Calculated properties

Compound; Symmetry; System; Method; Remark; Ir-rich equilibrium activation enthalpy of diffusion via V_Ir, with its most stable site as the zero of energy [eV]; Equilibrium activation energy for diffusion by the Ir vacancy mechanism, relative to its most stable site (Si-rich limit) [eV]
iridium monosilicide (IrSi); Pnma; dissolved Fe, rich limits from the elemental reference phases or the onset of spontaneous vacancy formation, neglecting secondary compound phases; PBEsol on r2SCAN geometries; "the same calculation in r2SCAN missed its lab check; this route is in doubt"; 4.65; 3.19